First-principles data

With r²SCAN, we obtain for orthorhombic Ga3PtZr2 (Fmmm, #69) a DOS at E_F with SOC of 0.37 per eV per atom.
With r²SCAN, we obtain for Li2USe3 (C2/m) a DOS at E_F with SOC of 0.16 per eV per atom.
Calculations on monoclinic AgAu2NSr6 (P21/c, #14) with r²SCAN yield a DOS at E_F with SOC of 0.52 per eV per atom.
Calculations on Ba2CuAuN (P21/m) with r²SCAN+rVV10 yield a DOS at E_F with SOC of 0.29 per eV per atom.
With r²SCAN+rVV10, we obtain for monoclinic In2PaSe4Tl (P2/m, #10) a DOS at E_F with SOC of 0.41 per eV per atom.
Calculations on orthorhombic BrI2Zr (Ama2, #40) with r²SCAN+rVV10 yield a DOS at E_F with SOC of 0.15 per eV per atom.
Calculations on Y7Te (Cmcm) with r²SCAN yield a DOS at E_F with SOC of 0.72 per eV per atom.
Calculations on rhombohedral IrTeY2 (R3m, #160) with r²SCAN+rVV10 yield a DOS at E_F with SOC of 0.63 per eV per atom.
Calculations on Ba6IrPt2Au (R3) with r²SCAN yield a DOS at E_F with SOC of 0.61 per eV per atom.
Calculations on LaGeI (P-3m1) with r²SCAN+rVV10 yield a DOS at E_F with SOC of 0.36 per eV per atom.
With r²SCAN, we obtain for tetragonal AuCa2Pt4Si3 (P-4m2, #115) a DOS at E_F with SOC of 0.51 per eV per atom.
Calculations on monoclinic Ag2Se4SnY (P2/m, #10) with r²SCAN yield a DOS at E_F with SOC of 0.16 per eV per atom.
Calculations on LaCu2Au4 (I4/mmm) with r²SCAN yield a DOS at E_F with SOC of 0.58 per eV per atom.
Calculations on rhombohedral GaNp3O12Rb2 (R-3m, #166) with r²SCAN yield a DOS at E_F with SOC of 0.52 per eV per atom.
Calculations on orthorhombic GeV6W5 (Immm, #71) with r²SCAN yield a DOS at E_F with SOC of 0.60 per eV per atom.
With r²SCAN, we obtain for rhombohedral PSc5Te4 (R-3m, #166) a DOS at E_F with SOC of 0.62 per eV per atom.